Calculated properties

ordered Cs0.5K2.5P (space group P3m1) by PET-OMat-S (machine-learned potential) (remark: without LO-TO splitting) => ω_max(Γ) 155 cm^-1
Cr3Ru7 (space group C2/m) by SevenNet-0 (machine-learned potential) (remark: without LO-TO splitting) => ω_max(Γ) 225 cm^-1
AgCu2 (space group Cmcm) by EAM (force field) (remark: without LO-TO splitting) => ω_max(Γ) 228 cm^-1
Ag2Zn3Al3 (space group R32) by PET-OMat-S (machine-learned potential) (remark: without LO-TO splitting) => ω_max(Γ) 339 cm^-1
ordered Ta0.5Nb2.5W2Co (space group I4mm) by PET-OMat-S (machine-learned potential) (remark: without LO-TO splitting) => ω_max(Γ) 241 cm^-1
MnBi2O6 (space group P-31m) by PET-OMat-S (machine-learned potential) (remark: not the ground state; without LO-TO splitting) => ω_max(Γ) 518 cm^-1
WS2, sheet, -1% biaxial strain in its plane by DFT-PBEsol (remark: without LO-TO splitting) => ω_max(Γ) 443 cm^-1
YNaPb2S4 (space group P2/m) by PET-MAD-S 1.6 (machine-learned potential) (remark: without LO-TO splitting) => ω_max(Γ) 276 cm^-1
Ga2ScB2N5 (space group R3m) by PET-MAD-S 1.6 (machine-learned potential) (remark: without LO-TO splitting) => ω_max(Γ) 1189 cm^-1
Ni6Cu2Sn4BiSb (space group P1) by PET-OMat-S (machine-learned potential) (remark: without LO-TO splitting) => ω_max(Γ) 253 cm^-1
Cd2Be5S7 (space group R3m) by PET-OMat-S (machine-learned potential) (remark: without LO-TO splitting) => ω_max(Γ) 632 cm^-1
Co2Pt2Ni3 (space group R-3m) by PET-OMat-S (machine-learned potential) (remark: without LO-TO splitting) => ω_max(Γ) 269 cm^-1